Calculated properties

## SeTe₃Y (P4/nmm, #129)
DFT (r2SCAN) results
plasma frequency along the a axis: 7.69 eV
ω_p (E ∥ b): 7.69 eV
plasma frequency along the c axis: 0.25 eV
average plasma frequency parallel to the layers calculated with r2SCAN: 7.69 eV

## Ag₂HgZn₂ (I4mm, #107)
r2SCAN+rVV10 results
plasma frequency along the a axis: 8.44 eV
ω_p (E ∥ b): 8.44 eV
plasma frequency along the c axis: 8.00 eV
largest principal value of the plasma frequency tensor: 8.44 eV

## HgSbTeO6 (P312)
r2SCAN+rVV10 results
plasma frequency along the a axis: 2.88 eV
ω_p (E ∥ b): 2.88 eV
plasma frequency along the c axis: 1.64 eV
largest principal value of the plasma frequency tensor: 2.88 eV

## Sn2Sb (I41/amd)
r2SCAN+rVV10 results
plasma frequency along the a axis: 7.14 eV
ω_p (E ∥ b): 7.14 eV
plasma frequency along the c axis: 7.55 eV
largest principal value of the plasma frequency tensor: 7.55 eV

## Lu2PSe (P63/mmc)
r2SCAN+rVV10 results
plasma frequency along the a axis: 4.91 eV
ω_p (E ∥ b): 4.91 eV
plasma frequency along the c axis: 1.43 eV
largest principal value of the plasma frequency tensor: 4.91 eV

## BiMgSe₂ (R-3m, #166)
r2SCAN+rVV10 results
plasma frequency along the a axis: 5.52 eV
ω_p (E ∥ b): 5.52 eV
plasma frequency along the c axis: 1.58 eV
largest principal value of the plasma frequency tensor: 5.52 eV

## BeSi₂Y (Cmcm, #63)
r2SCAN+rVV10 results
plasma frequency along the a axis: 5.29 eV
ω_p (E ∥ b): 2.84 eV
plasma frequency along the c axis: 6.53 eV
largest principal value of the plasma frequency tensor: 6.53 eV

## YRhSi2 (Cmcm)
r2SCAN+rVV10 results
plasma frequency along the a axis: 5.49 eV
ω_p (E ∥ b): 2.95 eV
plasma frequency along the c axis: 6.39 eV
largest principal value of the plasma frequency tensor: 6.39 eV

## BiSn (Fm-3m, #225)
r2SCAN+rVV10 results
plasma frequency along the a axis: 9.32 eV
ω_p (E ∥ b): 9.32 eV
plasma frequency along the c axis: 9.32 eV
largest principal value of the plasma frequency tensor: 9.32 eV

## Ba2BiHgO6 (Fm-3m)
r2SCAN+rVV10 results
plasma frequency along the a axis: 3.38 eV
ω_p (E ∥ b): 3.38 eV
plasma frequency along the c axis: 3.38 eV
largest principal value of the plasma frequency tensor: 3.38 eV

## Se₄Te₃ (C2/c, #15)
r2SCAN+rVV10 results
plasma frequency along the a axis: 2.01 eV
ω_p (E ∥ b): 2.11 eV
plasma frequency along the c axis: 3.47 eV
largest principal value of the plasma frequency tensor: 3.52 eV

## Ge₄S₅ (P-3m1, #164)
r2SCAN+rVV10 results
plasma frequency along the a axis: 3.00 eV
ω_p (E ∥ b): 3.00 eV
plasma frequency along the c axis: 2.13 eV
largest principal value of the plasma frequency tensor: 3.00 eV

## triclinic iridium ditelluride
r2SCAN+rVV10 results
plasma frequency along the a axis: 4.42 eV
ω_p (E ∥ b): 3.19 eV
plasma frequency along the c axis: 1.98 eV
largest principal value of the plasma frequency tensor: 4.42 eV

## Al₂CGa (P-3m1, #164)
DFT (r2SCAN) results
plasma frequency along the a axis: 7.64 eV
ω_p (E ∥ b): 7.64 eV
plasma frequency along the c axis: 0.77 eV

## Ba₃P (P-31m, #162)
r2SCAN+rVV10 results
plasma frequency along the a axis: 2.01 eV
ω_p (E ∥ b): 2.01 eV
plasma frequency along the c axis: 1.76 eV
largest principal value of the plasma frequency tensor: 2.01 eV

## AlGe₃O₈ (Cmmm, #65)
r2SCAN+rVV10 results
plasma frequency along the a axis: 2.01 eV
ω_p (E ∥ b): 1.98 eV
plasma frequency along the c axis: 1.37 eV
largest principal value of the plasma frequency tensor: 2.01 eV